rhombohedral Pb2Cd2SnSe5(010) (space group No. 166) (8.4 Å film) was studied in hybrid DFT (HSE06), where its γ_surf equals 0.2 J/m². Within HSE12s, a tungsten dopant on a molybdenum site (site 2 of 2) in hexagonal K2Mo3As3 (space group No. 187) (1 in 12) (remark: doubtful: the cell isn't fully relaxed) is found to have an electronic DOS in a window of about ±0.4 eV centered on the Fermi energy of 0.335 states/eV per atom. Within optB88-vdW, Cu3Au-type TiIr3(111) (8.9 Å film) is found to have an electronic DOS in a window of about ±0.2 eV centered on the Fermi energy of 1.185 states/eV per atom. Within DFT (PBEsol), monoclinic Mg11ScB4N12 (space group No. 8) (far pair) (remark: doubtful) is found to have a pairwise interaction energy ΔE_int (positive = repulsive) of 0.028 eV. Within hybrid DFT (HSE06), a selenium dopant on a phosphorus site in hexagonal KZnP (space group No. 194) (1 in 8) (remark: doubtful) is found to have a total magnetic moment per cell of 0.500 μ_B and a maximum local spin moment of 0.021 μ_B. tetragonal Sc2Ti2Sn2N (space group No. 139) was studied in DFT (PBEsol), where its volume equals 18 A^3/atom. Within DFT (r2SCAN), tetragonal Mg2Hf2Ti(110) (space group No. 139) (8.5 Å film) is found to have an electron work function of 3.8 eV. MgZrRhIn (space group F-43m) was studied in PET-MAD-S 1.6 (machine-learned potential), where its volume equals 18 A^3/atom.